DFT results

bare copper(111), reaction Ru(chd)(CO)3 → Ru(CO)3* + chd* (Ru(chd)(CO)3 = tricarbonyl(1,3-cyclohexadiene)ruthenium) at a full inhibitor layer of acetylacetone (enol) (bound by Hacac → C5H7O2* + ½ H2; 2.7 per nm²), less one molecule per cell,, at a gas pressure of 10 Pa, in a 1.48 nm² simulation cell / transition-state theory on optB88-vdW//r2SCAN+rVV10 (remark: not checked against measurements; a higher saddle may lie on the way; the inhibitors move aside, over an unknown barrier; with estimated vibrations) / lg(k/s⁻¹) for the reaction starting from the adsorbed state, 250 °C 9.2
bare tungsten(110), reaction Hf(NMe2)4 → C8H23HfN4* + H* (by C-H scission; Hf(NMe2)4 = tetrakis(dimethylamido)hafnium) at a full inhibitor layer of (tert-butyl)(dimethylamino)dimethylsilane (bound by SiMe2(tBu)(NMe2) → SiC8H20N* + ½ H2; 2.0 per nm²), less one molecule per cell,, at a gas pressure of 10 Pa, in a 1.48 nm² simulation cell / transition-state theory on optB88-vdW//r2SCAN+rVV10 (remark: not checked against measurements; an unconfirmed saddle; with estimated vibrations) / Arrhenius activation energy at 250 °C, relative to the adsorbed state 0.37 eV / lg(k/s⁻¹) for the reaction starting from the adsorbed state, 250 °C 9.5 / log10(k_rev/s⁻¹) at 250 °C -1.6 / log10 of the reactive sticking coefficient at 250 °C -4.0